First-principles data

compound & system & functional & remark & solute-induced increase in specific grain boundary resistance [fΩ m²] & RA product [fΩ m²] & average probability of electron reflection [%] & specific Landauer conductance (per unit area) [×10¹⁵ S/m²] \\
\hline
Si at the Σ19 (331)[1-10] symmetric tilt grain boundary in fcc Cu & substituting for Cu, 0.9 solute atoms per nm² & LAK + Landauer transport & the same calculation in r2SCAN missed its lab check on pure metals' clean boundaries; may not be converged & 0.008 & 0.272 & 23.9 & 0.8783 \\